First-principles data

r2SCAN ΔSCF gives an O atom (neighbours In at 2.08 Å (which has 5 O), In at 2.18 Å (5 O), In at 2.25 Å (4 O), In at 2.37 Å (5 O); 2.96 Å from the defect) at an O vacancy holding one H (charge +1; as H on metal; the missing O was bonded to 2 In and 1 Ga; nearest metals In at 1.8 Å, In at 2.2 Å, Ga at 2.8 Å, In at 3.2 Å and In at 3.6 Å) in amorphous In-Ga-Zn oxide (In:Ga:Zn = 10:1:1) (remark: not checked against measurements; a learned potential made the glass; without the cell's charged background, about 0.2 eV higher per unit of positive charge) an O 1s core-level binding energy shift relative to the O average in the defect-free film of 0.18 eV.

r2SCAN on HSE06 geometries predicts that C on O's site next to Nb on Hf's site in monoclinic HfO2 in P21/c (charge -2, spin 1/2, on the O site with 4 Hf at a mean 2.20 Å, about C1 symmetry, nucleus: O with 2 Hf at 2.03 to 2.09 Å and 1 Nb at 2.10 Å, 2.1 Å from the atom with the most spin) (remark: in a test radical the isotropic part was over 25% off the all-electron value) has an a_iso(¹⁷O) of -0.42 MHz and an anisotropic ¹⁷O hyperfine coupling constant b (A∥ = a + 2b) of -2.56 MHz.

r²SCAN gives Ge substituting for In at the P core of the Lomer edge dislocation in indium phosphide (InP) in F-43m (Burgers vector 1/2⟨110⟩, line along ⟨110⟩, glide plane (001), core structure: 5/7 ring, one defect per 16.7 Å of line) (remark: the crystal between the cell's cores is strongly sheared) a distance between Ge and its closest neighboring atom at the core, charge +1 of 2.31 Å, a Löwdin charge on Ge at the dislocation core in charge state +1 of 0.37 e, a distance r from the core center, most stable site, charge state +1 of 4.7 Å and an excess Voronoi volume, in the undecorated dislocation core, of the lowest-energy site for defect charge +1 of -8.1 %.

r2SCAN on rescaled PBEsol geometries predicts that a freestanding 0.68 nm (111) film of platinum (Pt) in Fm-3m (3 atomic layers, with 7.5 Cl atoms/nm² adsorbed in an ordered layer on the top face, 300 K, current along [10-1]) (remark: not checked against measurements; the adsorbed atoms are so close that they probably repel and overlap) has a Sharvin conductance per unit width with EF shifted by -0.2 eV of 12.8 G₀/nm, a Sharvin conductance per unit width with EF shifted by -0.1 eV of 12.6 G₀/nm, a Sharvin conductance per unit width with EF shifted by +0.1 eV of 12.0 G₀/nm and a Sharvin conductance per unit width with EF shifted by +0.2 eV of 11.0 G₀/nm.

rev-vdW-DF2 gives the band of the Si-O stretch of OH bonded to Si (2 modes per cell) at the reacting site before the step O-Ru(C5H5)* + H2O + H2O → O-Ru(OH)* + CpH + H2O (earlier: RuCp2 binds at O-H and loses Cp as CpH) on Q³ α-cristobalite SiO2(101) surface (4.9 SiOH nm⁻²) (1.6 nm² cell) (remark: such values missed their lab check in r2SCAN+rVV10) a harmonic band position averaged over modes with intensities as weights of 887 cm^-1.

HISS gives a germanium divacancy (V_Ge–V_Ge) in zinc-blende Si0.5Ge0.5 in F-43m (an ordered alloy, net spin 1 μB at charge -1 and 0 μB at charge -2) (remark: the same atoms are lower as another defect; such barriers missed their lab check, and real ones can be far lower) an electron capture barrier from Marcus theory (initial charge state -1) of 0.05 eV.

r²SCAN gives calcium oxide (CaO) in Fm-3m (in tension along [100], other stresses relaxed) (remark: past the first instability in r2SCAN) a minimum eigenvalue of the acoustic tensor at 10% tensile strain of 35.4 GPa and a minimum eigenvalue of the acoustic tensor at 15% tensile strain of 13.2 GPa.

rev-vdW-DF2 gives SiMe3Cl adsorbed on bare tetragonal W2N(001), of the β-Mo2N type (coverage 0.68 per nm², intact) (remark: the surface is metastable, as it has a lower form; at best metastable, as a reacted form is lower in r2SCAN+rVV10) a d_min(Cl_ads-W_surf) of 2.61 Å.